Calculations on GaInSb2 (space group Cm, #8) with r2SCAN yield a crystal density of 5.565 g/cm3, a nearest-neighbor distance averaged over all atoms of 2.703 Å, a unit-cell parameter a of 16.70 Å, a cell parameter along the b axis of 4.465 Å, a unit-cell edge length c of 10.69 Å and a β (conventional cell) of 105.8 degrees.